DFT results

Ti$_2$Se (Pnma)
functional: DFT-r2SCAN
bulk elastic modulus: 136 GPa

V$_2$GeN (P6$_3$/mmc)
functional: DFT-r2SCAN
bulk elastic modulus: 160 GPa

olivine-type Mn2SiS4 (Pnma)
functional: r²SCAN+rVV10
bulk elastic modulus: 64 GPa

Tl$_6$WO$_{12}$ (R-3)
functional: DFT-r2SCAN
bulk elastic modulus: 140 GPa

Nb$_5$Ga$_2$Sn (Fmmm)
functional: DFT-r2SCAN
bulk elastic modulus: 172 GPa

Pd$_2$SnBi (Pmmn)
functional: r²SCAN+rVV10
bulk elastic modulus: 113 GPa

NaBa$_3$BiO$_6$ (R-3c)
functional: DFT-r2SCAN
bulk elastic modulus: 82 GPa

LaZnGeO (P4/nmm)
functional: DFT-r2SCAN
bulk elastic modulus: 68 GPa

Gd$_3$AsS$_2$ (P-3m1)
functional: r²SCAN+rVV10
bulk elastic modulus: 91 GPa

La$_4$Rh$_3$Au (Pmm2)
functional: DFT-r2SCAN
bulk elastic modulus: 79 GPa

RbCu$_2$TaTe$_4$ (Ama2)
functional: r²SCAN+rVV10
bulk elastic modulus: 24 GPa

Dy$_3$Rh$_2$Ga$_9$ (Immm)
functional: DFT-r2SCAN
bulk elastic modulus: 111 GPa